crystal, case, theory, remark, result
amorphous 1:1:2 indium-gallium-zinc oxide, "H atom (neighbours Zn at 1.72 Å (which has 3 O), In at 2.02 Å (5 O); nearest O at 2.49 and 2.64 Å) at an O vacancy with one H 4.3 Å away (charge -1; as H on metal; the missing O was bonded to 2 In and 2 Zn; the metals nearest to the vacant site are In at 1.7 Å, Zn at 1.9 Å, Zn at 2.0 Å, Zn at 2.6 Å and Zn at 3.3 Å)", r2SCAN, "such values missed their lab check, which had only other elements; a learned potential made the glass; it may ionize in a larger cell; metals trap two of the electrons, and in HSE06 such forms are almost never as stable as charge +1; includes a lasting rearrangement of the glass", ²H quadrupole coupling constant C_Q 0.056 MHz; electric-field-gradient (EFG) asymmetry η 0.14
a-Ga-Zn-O (cation ratio Ga:Zn = 2:1), "Ga atom (bonded to 4 O; 3.37 Å from the defect) at interstitial H (charge -1; as H on metal; nearest metals Zn at 1.7 Å, Ga at 1.7 Å, Ga at 2.8 Å, Ga at 3.0 Å and Ga at 3.4 Å)", r2SCAN, "not checked against measurements; a learned potential made the glass; usually not the lowest form at this charge; without the cell's charged background, about 0.2 eV higher per unit of positive charge; with the core hole its sign may differ", Ga 1s BE shift (initial state only) vs. mean Ga BE of the defect-free film -0.16 eV; initial-state Ga 1s core-level binding energy shift relative to the same atom in the defect-free structure -0.07 eV
GaAs, "substitutional Ir on the Ga site, charge +2, atom: As with 1 Ir at 2.37 Å and 3 Ga at 2.52 Å, 2.4 Å from the defect", r2SCAN, -, QTAIM atomic charge of As in the ground state -0.33 e; defect-induced change in the Bader charge on arsenic 0.34 e
baddeleyite-type HfO2, "Sn–La defect pair (Sn_{Hf}–La_{Hf}), most favourable atomic arrangement for each defect charge", DD-r²SCAN, not checked against measurements, defect relaxation volume for q = 0 15.1 Å³